Computed values

Task: estimate the r²SCAN result for Ti4Fe3Cu (space group P4/mmm).
Answer: mean interband ε2 from 800 to 2500 nm 29

Q: What does r²SCAN give for TiTa3W4 (space group Immm)?
A: The states at the Fermi level per eV per atom of its element (Ti 3d) is 1.33, the states at the Fermi level per eV per atom of its element (Ta 5d) is 0.81 and the states at the Fermi level per eV per atom of its element (W 5d) is 0.62.

Task: estimate the r²SCAN result for Ta2WBe2 (space group P4/mbm).
Answer: field gradient Vzz (Be) 0.18 ×10²¹ V/m², field gradient's asymmetry (Be) 0.29, quadrupole coupling size (Be) 0.232 MHz and highest NQR line (Be) 0.117 MHz

Q: What does r²SCAN give for YNi3Si2 (space group P6_3/mmc)?
A: The states at the Fermi level is 0.58 per eV per atom.